Computed values

Compound  System  Theory  Remark  Result
amorphous HfO2 with 6.7 OH per nm²  reaction O-H* + Hf(NEtMe)4 → O-Hf(NEtMe)3* + HNEtMe (Hf(NEtMe)4 = tetrakis(ethylmethylamido)hafnium) at a full inhibitor layer of aniline (bound by aniline + OH* → C6H6N* + H2O; 4.2 per nm²), 1.19 nm² cell, gas at 10 Pa  transition-state theory on r²SCAN+rVV10  not checked against measurements; a surface atom is drawn up, over an unknown barrier; an unconfirmed saddle; one patch of a glass that a learned potential made; with estimated vibrations  log10(k_rev/s⁻¹) at 250 °C 0.2; log10 of the reactive sticking probability at 250 °C -24.8
clean molybdenum (110) surface  reaction MoCl5 → MoCl4* + Cl* at a full inhibitor layer of pyrrole (bound by pyrrole → C4H4N* + ½ H2; 4.6 per nm²), surface cell area 1.54 nm², p = 10 Pa  transition-state theory on optB88-vdW//r²SCAN+rVV10  not checked against measurements; each molecule is taken to wait as the bound ion; from a constrained structure, not a true saddle; the inhibitors move aside, over an unknown barrier; the top may be a constrained point on the way into the layer; with estimated vibrations  log10(k_rev/s⁻¹) at 400 °C 1.9